monoclinic HfO2, nearest-neighbor Ti_Hf–Li_i pair, overall spin moment 1 μB when the defect charge is 0, 2 μB when it is -1 by DFT-r2SCAN (remark: from an extrapolated curve; such barriers missed their lab check, and real ones can be far lower) → classical capture barrier from the configuration-coordinate curves (electron capture at charge 0) 0.01 eV, Marcus capture barrier (electron capture at charge 0) 0.01 eV